Formula  Symmetry  Functional  Result
IrMgO4  Pnc2, No. 30  DFT-r2SCAN  resistivity times mean free path along worst axis 363 ×10⁻¹⁶ Ω m²
Fe2Ga5Zr4  P2/m, No. 10  DFT-r2SCAN  magnetisation 0.18 T; spin polarisation at Fermi level 18 %